Crystal  Case  Method  Average transverse effective charge Z*T of Hf [e]  Average transverse effective charge Z*T of Zr [e]  Average transverse effective charge Z*T of O [e]
polar orthorhombic (Pca21) Hf0.5Zr0.5O2  (101) film at 0% biaxial strain, one quasi-random Hf16Zr16O64 cell  r²SCAN+rVV10  5.25  5.33  -2.65